First-principles data

With ωB97X-D3(BJ), we obtain for the gas-phase addition OsO4 + H2S → OsO3(OH)(SH) a ΔS‡ (298 K, 1 bar, singlet path, vs. separated reactants) of -135.9 J/(mol K) and a ZPVE term in the enthalpy barrier for the singlet channel with respect to infinitely separated reactants of 1.1 kJ/mol.